DFT results

Task: estimate the r2SCAN+rVV10 result for the band of the bend of OH bonded to three Rh (mixed with the antisymmetric Rh-O stretch of OH bonded to three Rh; 2 modes per cell) at the reacting site after the step H2O → OH* + H* (H2O dissociates at a bond to H) on bare Rh(111) (1.0 nm² cell) (remark: such values missed their lab check in r2SCAN+rVV10; the product may have lower forms).
Answer: intensity-weighted mean harmonic frequency 497 cm⁻¹ and harmonic wavenumber after deuteration (H → D) 409 cm⁻¹

Q: What does HSE06 ΔSCF give for an O atom (bonded to 1 Al at 1.82 Å and 2 Zr at 2.09 to 2.11 Å; 0.2 Å from the defect's centre; at the interface) at an O vacancy (charge +1; spin moment 1 μB; 0.1 Å into the amorphous Al2O3 from the interface) in a stack of all-amorphous ZrO₂-on-Al₂O₃ stack (remark: atoms' shifts narrowly missed their lab check; one small model of the interface; the mean of any spin-split line; atoms move off their sites; the defect has rebonded away from its first site)?
A: The E_B(O 1s, with defect) − E_B(O 1s, same atom without defect) is 1.31 eV.

Q: What does r2SCAN on r2SCAN+rVV10 geometries give for a Cl atom (in BCl2; bonded to B; one of 2 alike) of reacted BCl3 (split into CH3BCl2 (with CH3 from the slab, with no bond to the surface) and Cl (on Si)) on a-SiO₂ with 2.1 OSiMe3/nm² and 2.1 OH/nm² (0.69 nm⁻² coverage) (remark: one small patch, and a learned potential made the glass; the surface is metastable, as it has a lower form; other products may be lower)?
A: The ground-state Bader charge of Cl is -0.71 e, the Bader charge on core-ionised Cl, counting the hole's positive charge is 0.04 e and the number of electrons gained by the adsorbate on core-hole formation from Bader analysis, which overestimates the charge transfer is 0.19.

Task: estimate the r2SCAN result for a free-standing 0.94 nm diameter [001] nanowire of Al3Hf in I4/mmm (D022 structure, 36 atoms per repeat, as Al27Hf9) (remark: this method missed its lab check on elements' work functions; partly reconstructed from the ideal cut; a lower structure may have been missed).
Answer: Φ 4.12 eV